DFT results

reduced-density amorphous InGaZnO$_{4}$ (ρ = 5.53 g cm⁻³), Ga atom (bonded to 4 O at 1.81 to 1.87 Å), quenched sample no. 3, free of defects
functional: r2SCAN
remark: such values missed their lab check; a learned potential made the glass
quadrupole coupling C_Q of ⁷¹Ga: 17.4 MHz
field-gradient asymmetry η: 0.69